Calculated properties

PbTiSe<sub>3</sub> (Amm2, no. 38) was studied in MACE-MPA-0 (machine-learned potential), where its ΔH<sub>f</sub> equals -0.71 eV per atom. Within PET-MAD-S 1.6 (machine-learned potential), NbMo2Si6 (C2/m) is found to have a ΔH<sub>f</sub> of -0.45 eV per atom. Ti<sub>2</sub>Nb<sub>3</sub>CrN<sub>6</sub> (Cm, no. 8) was studied in PBE, where its ΔH<sub>f</sub> equals -1.15 eV per atom. Within PET-OMAD-S (machine-learned potential), Sn<sub>3</sub>STe<sub>2</sub> (P3m1, no. 156) (P3m1 chemical order, 17% hetero-pairs) is found to have a ΔH<sub>f</sub> of -0.34 eV per atom.